Crystal  Case  Functional  Result
solid Ga(C5H7O3)3 (C5H7O3 has SMILES COC(=O)C=C(C)[O-])  molecular crystal, space group P-1, 2 formula units per primitive cell, hypothetical packing copied from the Al analogue  rev-vdW-DF2  mean distance between bonded gallium and oxygen atoms 1.979 angstrom; intermolecular d_min(O···H) 2.37 angstrom; minimum intermolecular H–H distance 2.28 angstrom; intermolecular d_min(C···H) 2.87 angstrom; intermolecular d_min(Ga···C) 4.36 angstrom
solid Ga(C7H9O2)3 (C7H9O2 has SMILES CC(=O)C1=C([O-])CCC1)  molecular crystal, space group P21/c, Z = 4 in the primitive cell, hypothetical structure based on the Al analogue  rev-vdW-DF2  mean distance between bonded gallium and oxygen atoms 1.987 angstrom; intermolecular d_min(C···H) 2.50 angstrom; intermolecular d_min(O···H) 2.28 angstrom; minimum intermolecular H–H distance 2.15 angstrom
solid Ga2(OSiMe3)2H4  molecular crystal, space group C2/c, Z = 2 in the primitive cell, hypothetical structure based on the Al analogue  rev-vdW-DF2  mean distance between bonded gallium and oxygen atoms 1.970 angstrom; intermolecular d_min(Si···H) 3.17 angstrom; minimum intermolecular H–H distance 2.21 angstrom; intermolecular d_min(C···H) 2.92 angstrom; minimum intermolecular Ga–Ga distance 3.47 angstrom
solid Ga2(C4H10N2O2)(Me)4 (C4H10N2O2 has SMILES CN([O-])CCN(C)[O-])  molecular crystal, space group Pbcn, 4 formula units per primitive cell  rev-vdW-DF2  mean distance between bonded gallium and oxygen atoms 1.930 angstrom; mean distance between bonded gallium and carbon atoms 1.976 angstrom; mean distance between bonded gallium and nitrogen atoms 2.088 angstrom; minimum intermolecular H–H distance 2.18 angstrom; intermolecular d_min(C···H) 2.78 angstrom; intermolecular d_min(O···H) 2.62 angstrom